Computed values

1. HZO (HfZrO<sub>4</sub>) (Pc), Al<sub>Zr</sub>-Al<sub>Zr</sub> complex, polar orthorhombic phase, Hf and Zr in alternate (001) planes, charge -1, spin 1/2, about C1 symmetry, nucleus: Hf with 7 O at 2.06 to 2.33 Å, 3.48 Å from the atom with the most spin: r2SCAN on HSE06 geometries (remark: this charge is never the stable one; the isotropic part lacks core polarization) ¹⁷⁷Hf Fermi contact hyperfine interaction -5.50 MHz, ¹⁷⁷Hf anisotropic hyperfine parameter b (A∥ = a + 2b) 0.29 MHz
2. F loss from MoF<sub>6</sub>* to give MoF<sub>5</sub>* and F* on the Si-terminated (112) facet of tetragonal-phase MoSi<sub>2</sub> already covered by 7.3 F adatoms per nm², periodic surface cell of 1.24 square nanometres: r2SCAN+rVV10//rev-vdW-DF2 (remark: the same calculation in rev-vdW-DF2 missed its lab check on clean surfaces' barriers; the surface itself rearranges; the layer rearranges into a higher form than its reference, and a lower one may exist; may include a further rebuilding of the surface; any barrier to entering the layer is left out; the saddle is mainly another motion than the bond's breaking) apparent activation energy relative to the gas-phase reactant -1.20 eV
3. non-crystalline In–Ga–Zn oxide with [In]:[Ga]:[Zn] = 5:1:6, O atom (bonded to 1 In and 3 Zn; 3.66 Å from the defect) at interstitial H (charge -1; as a hydroxyl; nearest metals Zn at 2.6 Å, In at 2.7 Å, Ga at 2.8 Å, Zn at 2.8 Å and In at 2.8 Å): LAK on r2SCAN geometries (remark: such values missed their lab check; a learned potential made the glass; it may ionize in a larger cell; metals trap two of the electrons, and in HSE06 such forms are almost never as stable as charge +1) ¹⁷O NMR quadrupolar coupling parameter C_Q 3.35 MHz
4. the gas-phase ligand exchange SiH2F2 + BH3 → SiH3F + BH2F: ωB97X-D3(BJ) entropy of the singlet transition state relative to the separated reactants at 298 K and 1 bar -143.4 J/(mol K), zero-point vibrational energy contribution to the enthalpy of activation from separated reactants along the singlet path 15.5 kJ/mol